Q: What does HISS give for the (11-20) surface of PdAu3In3Sn3 (P3m1) (8.9 Å film)?
A: The calculated band-gap energy is 0.00 eV.

Task: estimate the HISS result for WTiGe<sub>2</sub>Si<sub>2</sub> (F222, No. 22).
Answer: calculated band-gap energy 0.00 eV

Q: What does TASK give for Ag₂MgSiTe₄ (#121)?
A: The calculated band-gap energy is 1.74 eV.

Task: estimate the HSE06 hybrid DFT result for the (010) surface of Hg3STe2 (Cmc21) (7.7 Å film).
Answer: calculated band-gap energy 1.42 eV

Task: estimate the PBE0@PBE result for a 2D sheet of MoWS<sub>3</sub>Se.
Answer: calculated band-gap energy 2.86 eV

Task: estimate the HSE06 hybrid DFT result for a (1 1 0)-oriented surface of Al<sub>2</sub>MnV (F-43m, No. 216) (12.4 Å thick film) (remark: doubtful).
Answer: calculated band-gap energy 0.00 eV

Q: What does r2SCAN meta-GGA give for a (0 1 0)-oriented surface of Y<sub>5</sub>LaSb<sub>6</sub> (C2/m, No. 12) (6.5 Å thick film)?
A: The calculated band-gap energy is 0.00 eV.

Q: What does r2SCAN meta-GGA give for the (100) surface of Cs2AuH5 (I4mm) (12.4 Å film)?
A: The calculated band-gap energy is 1.74 eV.

Task: estimate the r2SCAN+D3(BJ)-ATM+SOC result for the (11-20) surface of V4GeSiN2 (P-6m2) (4.4 Å film).
Answer: calculated band-gap energy 0.00 eV

Q: What does DFT-LDA give for InNiPtHf (F-43m, No. 216)?
A: The calculated band-gap energy is 0.00 eV.

Q: What does rVV10 give for VCl<sub>2</sub>I (Cmcm, No. 63)?
A: The calculated band-gap energy is 0.00 eV.

Task: estimate the vdW-DF-cx result for Sn<sub>3</sub>CuAu (P-1, No. 2).
Answer: calculated band-gap energy 0.00 eV

Q: What does DFT (PBEsol) give for a (1 0 0)-oriented surface of Mn<sub>2</sub>ZrB<sub>2</sub> (I4/mmm, No. 139) (8.4 Å thick film)?
A: The calculated band-gap energy is 0.00 eV.

Q: What does HSE06 hybrid DFT give for a (10-11)-oriented surface of Co<sub>6</sub>ScGe<sub>4</sub>Si<sub>2</sub> (P6/mmm, No. 191) (3.7 Å thick film)?
A: The calculated band-gap energy is 0.00 eV.

Q: What does HSE06 hybrid DFT give for In<sub>5</sub>PtY<sub>3</sub> (P-62m, No. 189)?
A: The calculated band-gap energy is 0.00 eV.

Q: What does HSE06 hybrid DFT give for a (11-20)-oriented surface of SnGaTi<sub>4</sub> (P-6m2, No. 187) (6.9 Å thick film)?
A: The calculated band-gap energy is 0.00 eV.

Q: What does HSE06 hybrid DFT give for a (101) thin film of AgPt<sub>4</sub> (slab thickness ca. 10 Å, Miller indices {531} in the underlying cubic lattice, Ni substitution at the outermost Pt positions)?
A: The calculated band-gap energy is 0.00 eV.

Task: estimate the TASK result for Ti<sub>2</sub>Hf<sub>2</sub>CdMgO<sub>10</sub> (Cm, No. 8).
Answer: calculated band-gap energy 3.99 eV

Task: estimate the optB88-vdW result for a (110) thin film of CoIr<sub>2</sub>Ge<sub>4</sub> (approximately 10 Å thick, indexed in the ordered unit cell, with Si on the outermost Ge sites).
Answer: calculated band-gap energy 0.00 eV

Task: estimate the TASK result for a (1 0 1)-oriented surface of tetragonal silver cadmium iodide (I-42m, No. 121) (5.7 Å thick film).
Answer: calculated band-gap energy 3.82 eV

Q: What does HISS give for the (10-10) surface of InGaO2 (R-3m) (3.5 Å film)?
A: The calculated band-gap energy is 0.00 eV.

Q: What does DFT (PBEsol) give for a (1 0 0)-oriented surface of AlInCu<sub>2</sub>Se<sub>4</sub> (I-42m, No. 121) (11.3 Å thick film)?
A: The calculated band-gap energy is 0.49 eV.

Q: What does PBEsol+DMFT give for a (10-10) thin film of NiCoGe (approximately 11 Å thick, indexed in the ordered unit cell, with Ir on the outermost Co sites)?
A: The calculated band-gap energy is 0.00 eV.

Q: What does SG4 give for a (1 0 0)-oriented surface of CuSrGe (I4<sub>1</sub>md, No. 109) (8.6 Å thick film)?
A: The calculated band-gap energy is 0.00 eV.